Zr2CN [R-3m, #166] by DFT (r2SCAN) => hyperbolic bandwidth 0.00 eV, absorptive part ε2 of the interband dielectric function averaged from 800 to 2500 nm 2.3
Y2PdAgGa4 [Amm2, #38] by DFT (r2SCAN) => hyperbolic bandwidth 0.00 eV, absorptive part ε2 of the interband dielectric function averaged from 800 to 2500 nm 35